transition-state theory on HSE06-D3(BJ)//r²SCAN+rVV10 predicts that tricarbonyl(1,3-cyclohexadiene)ruthenium adsorbed on a full inhibitor layer of (dimethylamino)trimethylsilane (bound by SiMe3(NMe2) + H* → SiC3H9* + C2H7N; 2.8 per nm²), less one molecule per cell, on amorphous SiO2 with 4.1 OH per nm² (1.45 nm² cell, gas at 10 Pa) (remark: not checked against measurements; one patch of a glass that a learned potential made; the slab has a lower form; with estimated vibrations) has a log₁₀ of the equilibrium fractional surface coverage of the undissociated molecule at 250 °C, reactions excluded of -7.9.

r²SCAN+rVV10 gives an inhibitor layer of butylamine (bound by BuNH2 → C4H10N* + ½ H2) on pristine TiN(100) (surface cell area 1.78 nm², 0.6 molecules nm⁻²) a covered area fraction (van der Waals spheres) of 0.17, a maximum opening diameter of 11.4 angstrom and a mean molecular height above the surface, measured to the topmost atom of 4.6 angstrom.

PBEsol gives a Ta vacancy in a stack of amorphous HfO2 between TaN(001) electrodes with 4.8 more O per nm² (in the interfacial atomic layer of the electrode at interface 1, 5 N and 1 O nearest neighbours, areal density 8.0×10¹³ cm⁻²) (remark: one site in one model; includes a wider rearrangement of the stack; not checked against measurements) a formation energy at the electrode's Fermi level (against bcc Ta) of 0.69 eV.

r2SCAN predicts that a Zn atom (neighbours O at 1.89, 1.90 and 1.97 Å; nearest metal In at 2.97 Å; 1.92 Å from the defect) at an O vacancy (charge +1; the missing O was bonded to 3 In and 1 Zn; nearest metals Zn at 1.9 Å, In at 2.0 Å, In at 2.4 Å, In at 2.7 Å and Zn at 3.5 Å) in amorphous multicomponent oxide with In, Ga and Zn cations in a mole ratio of 2:1:1 (remark: not checked against measurements; a learned potential made the glass; the isotropic part lacks core polarization; this form is never the stable one in HSE06) has an isotropic HFCC of ⁶⁷Zn of 44.9 MHz, a smallest-magnitude principal value of the ⁶⁷Zn hyperfine tensor of 37.1 MHz, an intermediate-magnitude principal component of the zinc-67 hyperfine interaction of 39.2 MHz and a largest-magnitude principal value of the ⁶⁷Zn hyperfine tensor of 58.4 MHz.

r²SCAN ΔSCF on r²SCAN+rVV10 geometries gives an Al atom (in C2H6Al; bonded to 2 C, and to 3 Mo of the surface) of the adsorbed product of the step AlMe3 → AlMe2* + Me* on bare Mo(110) (coverage 0.89 per nm²) (remark: its lab check passed, but had no case like this; its calibration, in a metal, may not carry over; the product may have lower forms) an Al 2p3/2 binding energy (referenced to the Fermi level, calibrated to one measured line) of 72.19 eV.

rev-vdW-DF2 gives the BHCl2 adsorbate on Rh(111) (remark: this method missed its lab check) an E_ads (negative if bound) of -1.77 eV and a formation energy (gas-phase references: HCl, BH3, H2) of -3.55 eV.

LDA gives perovskite CaHfO3 ((110) film at -2% biaxial strain, space group Pnma, pseudocubic axes a ≤ b) (remark: not checked against measurements) a cell parameter a of 3.949 angstrom, a unit cell parameter b of 3.949 angstrom, a length of lattice vector c of 3.859 angstrom, a formula-unit volume of 60.12 Å^3, an avg. ∠M–X–M (X = anion linking MX₆ octahedra) of 144.3 deg and a maximum deviation from 90° of the angles between lattice vectors of 2.6 deg.

r²SCAN-D4/SMD//B3LYP-D4 predicts that aqueous-phase Si–N bond cleavage by H2O in the silicon nitride model cluster Si(NHSiH3)(NH2)2-NH2 (neat H₂O, associative path, 3 added explicit H₂O) (remark: this method missed its lab check) has a free energy of the pre-reaction complex with respect to the isolated reactants at 25 °C of 3.7 kJ mol⁻¹, a relative Gibbs energy of TS1 (Si-O formation, 25 °C, separated reactants taken as zero) of 66.3 kJ mol⁻¹, a relative free energy ΔG of the adduct IM1 at 25 °C (separated reactants taken as zero) of -15.1 kJ mol⁻¹, a relative Gibbs energy of TS2 (hydrogen transfer, 25 °C, separated reactants as zero) of -0.2 kJ mol⁻¹, a ΔG(IM2) relative to isolated reactants (adduct, T = 25 °C) of -13.3 kJ mol⁻¹ and a relative free energy ΔG of the adduct INT3 at 25 °C with the separated reactants as reference of -29.1 kJ mol⁻¹.